Within LAK, the (100) surface of Pb2SnTiO6 (I4/m) (11.4 Å film) (remark: doubtful: it includes the strain energy of another functional's geometry) is found to have a specific surface energy of 1.1 J/m².
the monoclinic ordered GeS0.5Te0.5 (010) surface (Cm) (d_slab = 11.9 Å) was studied in TPSS, where its theoretical band-gap energy equals 0.8 eV.